Calculations on a sheet of plumbous oxide (PbO) (+1% biaxial strain in its plane) with HSE06@PBE yield an E_vac − E_VBM of 5.7 eV. Calculations on a sheet of gallium monosulfide (GaS) (+1.2% biaxial strain in its plane) with GGA-PBE yield an E_vac − E_VBM of 6.1 eV. With GGA-PBE, we obtain for a sheet of BiSnSbTe4 an E_vac − E_VBM of 5.1 eV. Calculations on a sheet of GaTe (+1% biaxial strain in its plane) with PBE0@PBE yield an E_vac − E_VBM of 5.7 eV. With GGA-PBE, we obtain for a sheet of platinum(IV) selenide (PtSe2) an E_vac − E_VBM of 5.7 eV. Calculations on a sheet of Zr2P2ClBr with optB88-vdW (remark: doubtful) yield an E_vac − E_VBM of 4.3 eV. With r²SCAN, we obtain for a sheet of ZrSe3 (+1.6% biaxial strain in its plane) an E_vac − E_VBM of 5.7 eV. Calculations on a sheet of lead sulphide (PbS) with PBE0@PBE yield an E_vac − E_VBM of 5.0 eV.